When an O atom (neighbours Zn at 1.89 Å (which has 4 O), In at 2.18 Å (5 O), In at 2.20 Å (5 O), In at 2.24 Å (6 O); 2.63 Å from the defect) at interstitial H (charge -1; as H on metal; nearest metals In at 1.8 Å, In at 2.3 Å, Ga at 3.2 Å, Zn at 3.5 Å and Ga at 3.5 Å) in InGaZnO4 in a low-density amorphous state at 5.53 g/cm³ is calculated with r²SCAN (remark: not checked against measurements; a learned potential made the glass; usually not the lowest form at this charge; without the cell's charged background, about 0.2 eV higher per unit of positive charge; with the core hole its sign may differ), the O 1s XPS binding energy shift (initial-state approximation) referenced to the mean of all O sites in the defect-free film is -0.55 eV and the initial-state O 1s core-level shift (CLS) from the same atom's binding energy in the pristine structure is -0.54 eV.